* Ba2YNiPO3 (space group P4/nmm): r²SCAN density 5.59 g/cm3, energy above the convex hull of competing phases 59 meV atom⁻¹, atomization energy per atom 5.59 eV per atom, density of states at the Fermi level 0.17 per eV per atom
* Bi4GeTe7 (space group P-3m1), (0001) surface plane: r²SCAN+rVV10 EA (semi-local DFT) 4.23 eV, ionisation energy I at the semilocal level 4.78 eV
* NbSe7F48 (space group R-3): r²SCAN volume per atom 14.4 A^3/atom
* Cu2MgSnTe4 (space group I-42m), (001) surface: r²SCAN specific surface energy 0.28 J/m2
* Hg3SeS2 (space group Cc): HSE calculated minimum direct band gap 0.17 eV
* NbVO5 (space group P4/nmm): r²SCAN density 3.96 g/cm3, energy above the convex hull of competing phases 8 meV atom⁻¹, atomization energy per atom 6.33 eV per atom
* Ca2DyRuO6 (space group C2/m), (111) surface plane: band alignment (HSE06, as a correction to r²SCAN+rVV10) (remark: about 0.4 eV less on a face of like energy) HSE06 limiting barrier height for carriers from InP 0.30 eV
* Ta3Ge (space group P42/n): r²SCAN density 14.81 g/cm3, energy above the convex hull of competing phases -39 meV atom⁻¹, atomization energy per atom 7.27 eV per atom, density of states at the Fermi level 0.47 per eV per atom [observed: Ta3Ge (Fe3P type, I-4): density 14.83 g/cm³ (X-ray density, X-ray powder diffraction)]
* CaCdSeS (space group P3m1): r²SCAN+rVV10 density 3.93 g/cm3, energy above the convex hull of competing phases 166 meV atom⁻¹, atomization energy per atom 3.77 eV per atom
* Fe3Rh4Si (space group I4/mmm), (114) surface: r²SCAN specific surface energy 1.91 J/m2
* bismuth copper selenium oxide (BiCuOSe) (space group P4/nmm): r²SCAN magnetic moment 0.00 μ_B/atom
* diyttrium tritelluride (Y2Te3) (space group Fddd): HSE calculated Eg 1.17 eV
* chalcopyrite BeSiAs2 (space group I-42d): r²SCAN density 4.10 g/cm3, energy above the convex hull of competing phases -118 meV atom⁻¹, atomization energy per atom 3.85 eV per atom
* Hf8Te7Se32S (space group C2/m): vdW-DF-cx calculated Eg 0.52 eV
* TiNb3O6 (space group R-3): evGW0 from r²SCAN minimum direct band gap (evGW0) 1.59 eV
* CsK4Bi4 (space group C2/m): r²SCAN+rVV10 formation enthalpy -0.48 eV per atom